Calculated properties

## the gas-phase protolysis MoOCl3I + HI → MoOCl2I2 + HCl
CCSD(T)//ωB97X-D3(BJ) results
remark: the same calculation in ωB97M-V missed its lab check on transition metals' reaction enthalpies
reaction enthalpy at 298 K: -8.0 kJ/mol

## N<sub>2</sub>OSi<sub>2</sub>, PKA on the N sublattice, sinoite-type, c < b < a setting, 3-coordinated by Si, 200-atom cell, T = 0 K, PKA aimed ~3° off a bond axis, towards the bonded neighbour, 3° from the closest bond direction, 167° from c, passing 0.1 Å from the Si atom 1.7 Å ahead
r2SCAN molecular dynamics results
remark: this method missed its lab check in oxides; a lower window of damage may have been missed; from the kinematics of one head-on collision with a free atom
minimum Xe ion energy to give the threshold recoil (for any lasting damage): 203 eV
minimum electron energy to give the threshold recoil (for any lasting damage): 339 keV

## 6-atom Zn cluster on clean Ge(100), p(2×2) asymmetric-dimer reconstruction, lowest-energy geometry found, no chemical reaction with the support
rev-vdW-DF2 results
remark: the same calculation in r2SCAN+rVV10 missed its lab check
binding energy per atom against isolated adatoms (positive if bound): 0.18 eV
energy to detach one atom as an isolated adatom: 0.36 eV
energy per atom relative to the bulk metal: 0.07 eV
binding energy per atom against free atoms (positive if bound): 1.04 eV
energy to split into adsorbed clusters of 4 and 2 atoms: 0.66 eV
energy to split into adsorbed clusters of 3 and 3 atoms: 0.42 eV

## dissociation of adsorbed RuF₅ into RuF₄* and F* on the Ru/Si-terminated (110) surface of CsCl-type RuSi at a H precoverage of 10.3 nm⁻², 0.97 nm² surface supercell
harmonic transition-state theory on rev-vdW-DF2 results
remark: this method missed its lab check on clean surfaces' barriers; the layer rearranges into a higher form than its reference, and a lower one may exist; it may split as it lands; the barrier may be far too high, as the path may not begin at the reactant's lowest pose; the barrier may be far too high, as the top wasn't joined to the reactant; no saddle, as the path falls straight to the products; may be too fast, as any rise to the separated fragments isn't counted
log10 of the forward rate constant in s⁻¹ (200 °C): 7.4
log10 of the forward rate constant in s⁻¹ (300 °C): 8.1
log10 of the forward rate constant in s⁻¹ (400 °C): 8.5

## a-Al<sub>2</sub>O<sub>3</sub>/a-SiO<sub>2</sub> stack, Si atom (bonded to 4 O at 1.56 to 1.77 Å; 2.7 Å from the defect's centre; 1.2 Å into the amorphous SiO2 from the interface) at an O vacancy (charge +2; 2.9 Å into the amorphous SiO2 from the interface) in a stack
HSE06 ΔSCF results
remark: atoms' shifts narrowly missed their lab check; one small model of the interface; the frozen core made Si's shifts 12% too large in test molecules
core-level Si 2p binding-energy shift (relative to the same atom without the defect): 2.13 eV

## gas-phase dissociative electron attachment e⁻ + As(NEtMe)2(OH) → As(NEtMe)2⁻ + OH
ωB97M-V//ωB97X-D3(BJ) results
remark: not checked against measurements
thermochemical threshold energy at 0 K: 2.79 eV

## beta-Si3N4 (P63/m), Al on Si's site next to Si on N's site, on the N site with 3 Si neighbours at a mean 1.74 Å, net spin 0 μB at charge 0 and 1 μB at charge -1, in a metastable form at charge 0
HISS results
remark: a lower electronic state was found; one charge is never the lowest (negative U); the pair isn't bound at some charges; other motions may carry the capture; one vibration describes it poorly; such barriers missed their lab check, and real ones can be far lower
Marcus capture barrier (hole capture at charge -1): 0.78 eV

## [Ru(C<sub>2</sub>H<sub>3</sub>O<sub>2</sub>)<sub>2</sub>(H<sub>2</sub>O)<sub>4</sub>] (solvent: water), octahedral, singlet, ligand bound by 2 carboxyl O; ligand, in any protonation state: acetate
B3LYP-D4/C-PCM with no outer waters results
highest harmonic wavenumber: 3809 cm-1